amorphous organosilicate dielectric (SiCOH) averaging 0.67 methyl groups per silicon atom (simulated as Si27C18O45H54), reaction Si-O + NH3 → Si-NH2 + H-O of one molecule with one Si-O bond, single typical site: bond length 1.63 Å, Si under attack with 3 O and 1 C neighbors, departing O with 2 Si neighbors and a bond angle of 148°
functional: r2SCAN+rVV10
remark: not checked against measurements; the glass is a bond-switching model
initial-state energy (molecule next to the bond) referenced to the free gas and the bare glass: -0.20 eV

amorphous hydrogenated silicon carbonitride (a-SiCN:H) containing 39 at.% hydrogen (Si36N22C28H54 model), reaction Si-CH3 + CH3OH → Si-OCH3 + CH4 of one molecule with one Si-CH3 bond, one bond chosen as representative, 1.87 Å long, coordination 1 N + 3 C at the attacked Si and 3 H + 1 Si at the leaving C, angles to the bond at that C 111°, 111°, 112°
functional: rev-vdW-DF2 on r2SCAN+rVV10 geometries
remark: not checked against measurements; the glass is a bond-switching model
initial-state energy (molecule next to the bond) referenced to the free gas and the bare glass: -0.54 eV

a-SiC:H with 42 at.% H (modeled as Si40C44H60), reaction Si-Si + HF → Si-F + H-Si of one molecule with one Si-Si bond, one typical site, d(Si–Si) = 2.48 Å, attacked Si bound to 3 C + 1 Si, leaving Si to 3 C + 1 Si, ∠(attacked–leaving–neighbor) = 99°, 107°, 110°
functional: r2SCAN+rVV10
remark: not checked against measurements; the glass is a bond-switching model
initial-state energy (molecule next to the bond) referenced to the free gas and the bare glass: -0.43 eV